First-principles data

PBEsol ΔSCF on r²SCAN+rVV10 geometries run on clean (001) face of TiSi₂ in the C54 structure, surface Ti atom (bonded to H and 8 Si, and to Si of the adsorbate; level with the adsorbate-free surface's top heavy atom; one of 2 alike) beside reacted SiH3Cl (split into SiH3 (on Si and Ti) and Cl (on Ti)), coverage 0.64 per nm² (remark: its lab check passed, but had no case like this; the thin slab distorts; the surface is metastable, as it has a lower form; other products may be lower) finished: Ti 2p3/2 CLS relative to the substrate component = 0.47 eV
PBEsol ΔSCF on r²SCAN+rVV10 geometries run on bare TiN (100) substrate, surface Ti atom (bonded to 5 N, and to Cl of the adsorbate; 0.1 Å above the adsorbate-free surface's top heavy atom) beside the adsorbed product of the step BCl3 → BCl2* + Cl*, coverage 0.86 per nm² (remark: its lab check passed, but had no case like this; the product may have lower forms) finished: Ti 2p3/2 CLS relative to the substrate component = 0.44 eV